First-principles data

Within RPBE+D4, Cu impurity at the coincidence-matched Ir(111)/bilayer-graphene heterointerface (one solute atom per 0.83 nm², matched at 13:16 surface cells, rotated by 13.9°, graphene strained by -0.5% and -0.5%) (remark: the same calculation in r2SCAN missed its lab check; an idealized interface, with no sites tried inside the graphene) is found to have a segregation-induced change in the ideal work of separation per solute atom left on the graphene side (Rice-Wang, negative = embrittling) of 3.48 eV.
Ga at the coincidence interface of Mo(110) with O-terminated α-quartz SiO2(0001) (one solute atom per 1.19 nm², matched at 17:6 surface cells, rotated by 4.7°, SiO2 strained by -0.9% and -4.3%) was studied in RPBE (remark: the same calculation in r2SCAN missed its lab check; an idealized interface, with no sites tried inside the SiO2; the partner has distorted; the conductor would break within itself first; the fracture surfaces are metastable; the bare oxygen-rich face may have a lower form), where its ΔW$_{sep}$ per solute atom (Rice-Wang), solute on the Mo fracture surface, negative for embrittlement equals -2.09 eV.
Sn-doped Ir Σ5 (310)[001] symmetric tilt grain boundary (fcc) (area per solute atom of 0.94 nm²) was studied in r²SCAN (remark: only its sign was checked against measurements), where its Rice-Wang embrittlement energy per solute atom, signed negative for embrittlers and positive for cohesion enhancers, solute not redistributed after cleavage equals -1.34 eV and its ΔW$_{sep}$ (solute at its as-cleaved surface site) equals -0.23 J/m2.
Sn solute atom in the Σ7 (321)/[$\bar{1}$11] symmetric tilt GB in face-centred cubic Rh (area per solute atom of 0.81 nm²) was studied in r²SCAN (remark: only its sign was checked against measurements; the host has moments that may be an artifact), where its Rice-Wang embrittlement energy per solute atom, signed negative for embrittlers and positive for cohesion enhancers, solute not redistributed after cleavage equals -1.25 eV and its ΔW$_{sep}$ (solute at its as-cleaved surface site) equals -0.25 J/m2.
Within PBEsol, Ag at the (11$\bar{2}$2)[1$\bar{1}$00] symmetric tilt grain boundary of hcp Ru (area per solute atom of 0.95 nm²) (remark: only its sign in r2SCAN was checked against measurements) is found to have a Rice-Wang embrittlement energy per solute atom, signed negative for embrittlers and positive for cohesion enhancers, solute not redistributed after cleavage of -1.69 eV.
Within r²SCAN, interstitial O at the coincident interface between NiSi$_{2}$(111) with Si termination and TiN(111) with N termination (1 solute per 0.88 nm², 7:12 surface unit cell match, twist angle 10.9°, TiN strain -2.8% and -2.8%) (remark: this method missed its lab check; an idealized interface, with no sites tried inside the TiN; the fracture surfaces are metastable; the conductor would break within itself first) is found to have a Rice-Wang embrittlement energy per solute atom, signed negative for embrittlers and positive for cohesion enhancers, solute ending up on the NiSi$_{2}$ fracture surface of -1.19 eV and a change in ideal work of separation per unit area on solute segregation, solute remaining on the NiSi$_{2}$ surface of -0.22 J/m2.
F at the Σ13 (510)[001] symmetric tilt grain boundary in bcc W (one solute atom per 0.77 nm²) was studied in PBEsol (remark: only its sign in r2SCAN was checked against measurements; the fracture surfaces are metastable), where its Rice-Wang embrittlement energy per solute atom, signed negative for embrittlers and positive for cohesion enhancers, solute not redistributed after cleavage equals -3.26 eV.
B-for-Si substitution at the fluorite NiSi$_{2}$ Σ3 (111)[1$\bar{1}$0] STGB (area per solute atom of 0.88 nm²) was studied in RPBE (remark: not checked against measurements), where its Rice-Wang embrittlement energy per solute atom, signed negative for embrittlers and positive for cohesion enhancers, solute not redistributed after cleavage equals 0.01 eV.
Within PBEsol, Mo substituting for Si at the (114)[1-10] symmetric tilt grain boundary in C11b WSi2 (one solute atom per 0.82 nm²) (remark: not checked against measurements; the fracture surfaces are metastable) is found to have a Rice-Wang embrittlement energy per solute atom, signed negative for embrittlers and positive for cohesion enhancers, solute not redistributed after cleavage of 0.60 eV.
Within PBEsol, substitutional Cu on an Si site at the coincidence interface between tetragonal MoSi$_{2}$(110) and Si-terminated cubic 3C-SiC(111) (1 solute per 0.71 nm², 4:9 surface unit cell match, twist angle 0.1°, SiC strain -2% and -2.3%) (remark: the same calculation in r2SCAN missed its lab check; an idealized interface, with no sites tried inside the SiC) is found to have a Rice-Wang embrittlement energy per solute atom, signed negative for embrittlers and positive for cohesion enhancers, solute ending up on the MoSi$_{2}$ fracture surface of -0.60 eV.
interstitial C at the coincidence interface of Si-terminated CoSi2(111) with N-terminated wurtzite AlN(000-1) (1 solute per 1.10 nm², 9:13 surface unit cell match, twist angle 13.9°, AlN strain 0.7% and 0.7%) was studied in RPBE (remark: the same calculation in r2SCAN missed its lab check; an idealized interface, with no sites tried inside the AlN; it's nearly two separate defects in one place; on the faces it's nearly two separate defects; the conductor would break within itself first), where its Rice-Wang embrittlement energy per solute atom, signed negative for embrittlers and positive for cohesion enhancers, solute ending up on the CoSi$_{2}$ fracture surface equals 0.80 eV.
interstitial F at the Σ3 (111)[1-10] symmetric tilt grain boundary in CsCl-type RuAl (one solute atom per 0.62 nm²) was studied in RPBE (remark: not checked against measurements; the fracture surfaces are metastable; the host has moments that may be an artifact), where its Rice-Wang embrittlement energy per solute atom, signed negative for embrittlers and positive for cohesion enhancers, solute not redistributed after cleavage equals -2.82 eV.
Within PBEsol, Zn at the coincidence-site interface formed by joining Mo(110) to Ti(0001) (areal solute density 1/1.05 nm⁻², commensurate 15:14 surface cells, θ = 0.4°, ε(Ti) = 1.4%, -0.6%) (remark: the same calculation in r2SCAN missed its lab check; an idealized interface, with no sites tried inside the Ti; the partner has distorted; may depend strongly on the coverage) is found to have a ΔW$_{sep}$ per solute atom (Rice-Wang), solute on the Ti fracture surface, negative for embrittlement of 0.67 eV.
Co replacing Si at the (113) twin boundary in C54-phase TiSi$_{2}$ (Γ = 1/0.72 atoms/nm², orthorhombic axes labelled so that a < b < c) was studied in r²SCAN (remark: not checked against measurements; the fracture surfaces are metastable; a lower, rearranged form isn't counted; may depend strongly on the coverage), where its Rice-Wang embrittlement energy per solute atom, signed negative for embrittlers and positive for cohesion enhancers, solute not redistributed after cleavage equals 0.86 eV, its ΔW$_{sep}$ (solute at its as-cleaved surface site) equals 0.19 J/m2 and its energy to transfer the solute from a substitutional site in bulk TiSi$_{2}$ to the free-surface site where cleavage leaves it equals -1.65 eV.
Zr in the symmetric tilt Σ3(111)/[1$\bar{1}$0] GB of fcc Al (area per solute atom of 0.83 nm²) was studied in RPBE (remark: only its sign in r2SCAN was checked against measurements; may depend on the cell's size), where its Rice-Wang embrittlement energy per solute atom, signed negative for embrittlers and positive for cohesion enhancers, solute not redistributed after cleavage equals 0.33 eV.
Within r²SCAN, Ti on the Co sublattice at the coincidence-site interface of B20 CoSi(001) and O-terminated α-quartz SiO$_{2}$(0001) (1 solute per 1.54 nm², 8:7 surface unit cell match, twist angle 0°, SiO$_{2}$ strain 2.9% and 1.8%) (remark: this method missed its lab check; an idealized interface, with no sites tried inside the SiO2; the partner has distorted; r2SCAN probably overstates its magnetism; the host has moments that may be an artifact; the interface was relaxed in a higher electronic state; the conductor would break within itself first; the fracture surfaces are metastable; the bare oxygen-rich face may have a lower form) is found to have a Rice-Wang embrittlement energy per solute atom, signed negative for embrittlers and positive for cohesion enhancers, solute ending up on the CoSi fracture surface of -0.02 eV and a change in ideal work of separation per unit area on solute segregation, solute remaining on the CoSi surface of 0.00 J/m2.
Within RPBE, Be at the coincidence interface of Mo(001) with TiN(001) (one solute atom per 0.79 nm², matched at 8:9 surface cells, rotated by 45°, TiN strained by -0.7% and -0.7%) (remark: the same calculation in r2SCAN missed its lab check; an idealized interface, with no sites tried inside the TiN) is found to have a ΔW$_{sep}$ per solute atom (Rice-Wang), solute on the Mo fracture surface, negative for embrittlement of 0.59 eV.
Si at the Ir(111)/N-terminated wurtzite AlN(000$\bar{1}$) coincidence interface (1 solute per 0.77 nm², 4:3 surface unit cell match, twist angle 30°, AlN strain 1% and 1%) was studied in r²SCAN (remark: this method missed its lab check; an idealized interface, with no sites tried inside the AlN; the fracture surfaces are metastable; includes a transfer of charge that parted faces wouldn't have), where its Rice-Wang embrittlement energy per solute atom, signed negative for embrittlers and positive for cohesion enhancers, solute ending up on the AlN fracture surface equals -1.57 eV and its change in ideal work of separation per unit area on solute segregation, solute remaining on the AlN surface equals -0.33 J/m2.
Zn substituting for Al at the Σ3 (112)[1$\bar{1}$0] symmetric tilt grain boundary in IrAl with the CsCl structure (area per solute atom of 0.88 nm²) was studied in r²SCAN (remark: not checked against measurements), where its ΔW$_{sep}$ per solute atom (Rice-Wang), solute at the most stable site of either fracture surface, negative for embrittlement equals 0.25 eV, its areal change in separation energy caused by the solute, for the most favorable site on either fracture surface equals 0.05 J/m2 and its ΔE$_{seg}$,surf vs substitutional site in bulk IrAl, most stable site on either fracture surface, negative if bound equals 0.21 eV.
P impurity at the coincidence-matched Mo(110)/bilayer-graphene heterointerface (one solute atom per 1.12 nm², matched at 16:22 surface cells, rotated by 6.2°, graphene strained by -0.1% and -2.6%) was studied in RPBE+D4 (remark: the same calculation in r2SCAN missed its lab check; an idealized interface, with no sites tried inside the graphene; its dispersion energy is unsure; its electronic state is unsure), where its ΔW$_{sep}$ per solute atom (Rice-Wang), solute on the Mo fracture surface, negative for embrittlement equals -0.14 eV.
Ag at the coincidence-site interface formed by joining Cu(111) to Mo(110) (areal solute density 1/1.11 nm⁻², commensurate 10:8 surface cells, θ = 5.3°, ε(Mo) = 0.3%, -1.7%) was studied in r²SCAN (remark: this method missed its lab check; an idealized interface, with no sites tried inside the Mo; the conductor would break within itself first), where its ΔW$_{sep}$ per solute atom (Rice-Wang), solute on the Mo fracture surface, negative for embrittlement equals -0.43 eV and its Δ(2γ_int), solute on the Mo fracture surface equals -0.06 J/m2.
Be solute at the Σ5(210)[001] STGB in bcc Mo (area per solute atom of 0.89 nm²) was studied in PBEsol (remark: only its sign in r2SCAN was checked against measurements), where its ΔW$_{sep}$ per solute atom (Rice-Wang), solute at the most stable site of either fracture surface, negative for embrittlement equals -0.01 eV.
Within r²SCAN, Be at the coincidence-site interface formed by joining Cu(111) to Ru(0001) (areal solute density 1/0.72 nm⁻², commensurate 13:12 surface cells, θ = 16.1°, ε(Ru) = -2.7%, -2.7%) (remark: this method missed its lab check; an idealized interface, with no sites tried inside the Ru; the conductor would break within itself first) is found to have a ΔW$_{sep}$ per solute atom (Rice-Wang), solute on the Ru fracture surface, negative for embrittlement of 0.54 eV and a Δ(2γ_int), solute on the Ru fracture surface of 0.12 J/m2.
Al at the coincidence-site interface formed by joining Cu(111) to W(110) (areal solute density 1/1.11 nm⁻², commensurate 10:8 surface cells, θ = 5.3°, ε(W) = -0.3%, -2.3%) was studied in r²SCAN (remark: this method missed its lab check; an idealized interface, with no sites tried inside the W; the conductor would break within itself first), where its ΔW$_{sep}$ per solute atom (Rice-Wang), solute on the W fracture surface, negative for embrittlement equals 0.48 eV and its Δ(2γ_int), solute on the W fracture surface equals 0.07 J/m2.
Si at the coincidence-site interface formed by joining Cu(111) to Ti(0001) (areal solute density 1/0.66 nm⁻², commensurate 4:3 surface cells, θ = 30°, ε(Ti) = -0.6%, -0.6%) was studied in r²SCAN (remark: this method missed its lab check; an idealized interface, with no sites tried inside the Ti; the conductor would break within itself first), where its ΔW$_{sep}$ per solute atom (Rice-Wang), solute on the Cu fracture surface, negative for embrittlement equals -0.04 eV and its Δ(2γ_int), solute on the Cu fracture surface equals -0.01 J/m2.
Within RPBE, Ga in the symmetric tilt Σ3(112)/[1$\bar{1}$0] GB of fcc Cu (area per solute atom of 0.63 nm²) (remark: only its sign in r2SCAN was checked against measurements) is found to have a Rice-Wang embrittlement energy per solute atom, signed negative for embrittlers and positive for cohesion enhancers, solute not redistributed after cleavage of -0.31 eV.
Within RPBE, W_Sc substitutional defect at the coincidence-site interface of Al$_{3}$Sc(111) and TiN(111), the latter N-terminated (1 solute per 0.87 nm², 1:4 surface unit cell match, twist angle 0°, TiN strain -3.4% and -3.4%) (remark: the same calculation in r2SCAN missed its lab check; an idealized interface, with no sites tried inside the TiN; the conductor would break within itself first) is found to have a Rice-Wang embrittlement energy per solute atom, signed negative for embrittlers and positive for cohesion enhancers, solute ending up on the Al$_{3}$Sc fracture surface of -0.68 eV.
Within r²SCAN, interstitial N at the coherent interface of C54 TiSi2(001) with O-terminated α-quartz SiO2(0001) (one solute atom per 0.59 nm², matched at 1:1 surface cells, rotated by 0.1°, SiO2 strained by -2.9% and -3.4%, with a the shortest axis and c the longest) (remark: this method missed its lab check; an idealized interface, with no sites tried inside the SiO2; the host has moments that may be an artifact; the conductor would break within itself first; the fracture surfaces are metastable; the bare oxygen-rich face may have a lower form) is found to have a Rice-Wang embrittlement energy per solute atom, signed negative for embrittlers and positive for cohesion enhancers, solute ending up on the TiSi$_{2}$ fracture surface of -0.14 eV and a change in ideal work of separation per unit area on solute segregation, solute remaining on the TiSi$_{2}$ surface of -0.04 J/m2.
Sn substituting for Al at the Σ3 (111)[1$\bar{1}$0] symmetric tilt grain boundary in NiAl with the CsCl structure (area per solute atom of 0.57 nm²) was studied in RPBE (remark: not checked against measurements; the fracture surfaces are metastable), where its ΔW$_{sep}$ per solute atom (Rice-Wang), solute at the most stable site of either fracture surface, negative for embrittlement equals -1.33 eV.
B at the Ru(0001)/N-terminated wurtzite AlN(000$\bar{1}$) coincidence interface (1 solute per 0.76 nm², 4:3 surface unit cell match, twist angle 30°, AlN strain 0.5% and 0.5%) was studied in RPBE (remark: the same calculation in r2SCAN missed its lab check; an idealized interface, with no sites tried inside the AlN; includes a transfer of charge that parted faces wouldn't have), where its Rice-Wang embrittlement energy per solute atom, signed negative for embrittlers and positive for cohesion enhancers, solute ending up on the AlN fracture surface equals -3.52 eV.
Ti substituting for Si at the coincidence interface of tetragonal MoSi2(110) with Ti-terminated TiN(111) (1 solute per 0.71 nm², 4:9 surface unit cell match, twist angle 0.1°, TiN strain 0.9% and 0.6%) was studied in r²SCAN (remark: this method missed its lab check; an idealized interface, with no sites tried inside the TiN; the conductor would break within itself first), where its Rice-Wang embrittlement energy per solute atom, signed negative for embrittlers and positive for cohesion enhancers, solute ending up on the TiN fracture surface equals 1.41 eV and its change in ideal work of separation per unit area on solute segregation, solute remaining on the TiN surface equals 0.32 J/m2.
Within RPBE+D4, Cl substituting for Si at the coincidence interface of B20 CoSi(001) with two sheets of graphene (one solute atom per 0.77 nm², matched at 4:15 surface cells, rotated by 15°, graphene strained by 0.8% and -3%) (remark: the same calculation in r2SCAN missed its lab check; an idealized interface, with no sites tried inside the graphene; the interface was relaxed in a higher electronic state; the host has moments that may be an artifact) is found to have a Rice-Wang embrittlement energy per solute atom, signed negative for embrittlers and positive for cohesion enhancers, solute ending up on the CoSi fracture surface of -0.77 eV.